DFT results

formula	symmetry	system	method	remark	surface energy γ [J/m2]
Ti4MoIr5(110) surface	P4/mmm	slab thickness = 8.1 Å	HSE06	doubtful: it includes the strain energy of another functional's geometry	2.64
InTeS2	R-3m	(11-20) surface, 5.7 Å film	r2SCAN	-	0.39
Y6GaTe5(010) surface	C2/m	slab thickness = 6.4 Å	HSE06	doubtful: it includes the strain energy of another functional's geometry	0.68
Ca4InSb(101) surface	P4/mmm	slab thickness = 12.9 Å	PET-MAD-S 1.6 (machine-learned potential)	-	0.53